DFT results

Q: What does r2SCAN+rVV10 give for the (010) surface of TiNi2CuAl2 [Amm2] (6.3 Å film) (remark: doubtful: it includes the strain energy of another functional's geometry)?
A: The E_surf is 1.85 J/m².

Task: estimate the HSE result for NaHSe [Ama2].
Answer: theoretical widest gap in the density of states around E_F 3.696 eV and theoretical energy of the lowest unoccupied state relative to the highest occupied state 3.696 eV